Calculated properties

According to r2SCAN, La3Ga4Al7 (space group C2/m, no. 12) has an elastic modulus c44 of 66.1 GPa, an elastic modulus c55 of 41.5 GPa, an elastic modulus c66 of 62.0 GPa, an elastic modulus c15 of -7.6 GPa, an elastic modulus c25 of -0.3 GPa and an elastic modulus c35 of 8.5 GPa.
At the r2SCAN level, Y3Sc3NiTe2 (space group P-62m) shows a principal component of the electric field gradient at the yttrium site of 5.22 ×10²¹ V/m², an yttrium electric field gradient (EFG) asymmetry parameter of 0.84, a principal component of the electric field gradient at the scandium site of -1.56 ×10²¹ V/m², a scandium electric field gradient (EFG) asymmetry parameter of 0.49, a magnitude of the Sc quadrupole coupling constant of 8.32 MHz and a highest Sc NQR frequency of 1.74 MHz.
At the r2SCAN level, MgAgAl (space group Imma, no. 74) shows a n(Ag 4d) per atom summed over filled states of 9.8, an occupied Ag 4d band center relative to the Fermi level of -6.06 eV, a n(Al 3p) per atom summed over filled states of 3.1 and an occupied Al 3p band center relative to the Fermi level of -3.56 eV.
At the r2SCAN+rVV10 level, Co2TaTe6 (space group C2/m) shows a DOS(E_F) of 0.22 per eV per atom.
According to r2SCAN, KSb2O4(PO4) (space group C2/c, no. 15) has a distance to the convex hull of 0.0 meV per atom, an energy of cohesion of 4.60 eV/atom, a crystallographic density D_x of 4.46 g/cm³ and a formation energy with SOC of -1.920 eV/atom.
According to HSE06, CsSbH2Br8 (space group P-1, no. 2) has a calculated band gap of 2.00 eV.
At the r2SCAN+rVV10 level, C20H14O2 (space group P-1, no. 2) shows an average C Bader charge of 0.03 e, an average H Bader charge of 0.13 e and an average O Bader charge of -1.21 e.
At the r2SCAN level, Zr5Mn4Pd (space group P4/mmm) shows a Zr 4d PDOS at E_F (states/eV/Zr atom) of 0.78, a Mn 3d PDOS at E_F (states/eV/Mn atom) of 0.41 and a Pd 4d PDOS at E_F (states/eV/Pd atom) of 0.16.
According to HSE06, SrNi2Sn2O7 (space group I4/mmm, no. 139) has a calculated band gap of 3.25 eV.
At the r2SCAN+rVV10 level, TiO(IO3)2 (space group Cmc2_1, no. 36) shows a Bader volume averaged over Ti sites of 6.9 Å^3, a Bader volume averaged over I sites of 15.2 Å^3 and a Bader volume averaged over O sites of 15.1 Å^3.
According to r2SCAN+rVV10, K2YbCdAs2 (space group P-4m2) has a calculated min. direct gap (incl. SOC) of 0.11 eV.
At the r2SCAN level, La5NbN6 (space group C2/m, no. 12) shows an average La Bader charge of 1.65 e, an average Nb Bader charge of 2.26 e and an average N Bader charge of -1.75 e.
According to r2SCAN, Co2Ga5 (space group P6_3/mmc, no. 194) has an imaginary dielectric function ε_2 (interband only) at 3 eV of 17 and an imaginary dielectric function ε_2 (interband only) at 5 eV of 16.
According to r2SCAN, YMg14Si (space group Amm2, no. 38) has a principal component of the electric field gradient at the yttrium site of 2.49 ×10²¹ V/m², an yttrium electric field gradient (EFG) asymmetry parameter of 0.74, a principal component of the electric field gradient at the silicon site of -4.31 ×10²¹ V/m² and a silicon electric field gradient (EFG) asymmetry parameter of 0.50.
According to r2SCAN, Ta5Tc4Os (space group P4/mmm, no. 123) has a ρλ figure of merit along the worst transport axis of 26.0 ×10⁻¹⁶ Ω m².
According to r2SCAN, CaFeCoAs2 (space group I-4m2, no. 119) has a maximum local spin magnetic moment μ_spin within a sphere of 2.48 Bohr magnetons.
At the r2SCAN level, Sr4Nb3O10 (space group I4/mmm, no. 139) shows an elastic modulus c11 of 323 GPa, an elastic modulus c12 of 75.4 GPa, an elastic modulus c13 of 96.3 GPa, an elastic modulus c33 of 296 GPa, an elastic modulus c44 of 62.2 GPa and an elastic modulus c66 of 58.3 GPa.
According to r2SCAN + spin-orbit coupling, C4H4CuIN2S (space group P-1) has a r²SCAN bandgap including SOC of 0.86 eV.
At the HSE06 level, C20H14N4 (space group P-1, no. 2) shows a calculated smallest valence-to-conduction band separation at the same k-point of 2.79 eV and a calculated band gap with SOC of 2.67 eV.
According to r2SCAN+rVV10, (NH4)2PuCl6 (space group Fm-3m, no. 225) has a distance to the convex hull of 1 meV per atom, an energy of cohesion of 3.47 eV/atom, a crystallographic density D_x of 3.14 g/cm³ and a formation energy with SOC of -1.149 eV/atom.
At the r2SCAN shifted to the HSE06 gap level, silver antimony sulfide (AgSbS2) (space group Fdd2, no. 43) shows a calculated absorption edge offset above E_g of 0.13 eV, a lowest photon energy with direct absorption coefficient α_dir ≥ 10 μm⁻¹ of 1.85 eV, a direct contribution to the absorption coefficient at 589 nm of 19 per μm and an ideal solar cell efficiency for a 0.5 μm thick absorber with direct absorption only of 28.0 %.
At the r2SCAN+rVV10 level, K2Ag2ThTe4 (space group C2/m, no. 12) shows a Bader volume averaged over K sites of 22.4 Å^3, a Bader volume averaged over Ag sites of 22.2 Å^3, a Bader volume averaged over Th sites of 23.6 Å^3 and a Bader volume averaged over Te sites of 44.4 Å^3.
According to r2SCAN+rVV10, LiBaInSb2 (space group I-4m2) has a n(Ba 5p) per atom summed over filled states of 6.0, a centre of gravity of the occupied Ba 5p states with respect to the top of the valence band of -14.40 eV, a n(In 5s) per atom summed over filled states of 1.1, a centre of gravity of the occupied In 5s states with respect to the top of the valence band of -6.49 eV, a n(In 5p) per atom summed over filled states of 2.1 and a n(Sb 5s) per atom summed over filled states of 1.7.
According to r2SCAN, TiNb2Mo6 (space group P-1, no. 2) has a ρλ figure of merit along the worst transport axis of 11.5 ×10⁻¹⁶ Ω m².